barium cobalt selenide (BaCo₂Se₄) (space group I4/m) by r2SCAN+rVV10 -> formation energy -0.81 eV per atom
TiCoAuZn (space group P4/nmm) by r2SCAN -> formation energy -0.36 eV per atom
cubic Tl₂SiF₆ (space group Fm-3m) by PBE -> formation energy -2.65 eV per atom
intermetallic Cs₂AgBi (space group P6₃/mmc) by HSEsol -> formation energy -0.29 eV per atom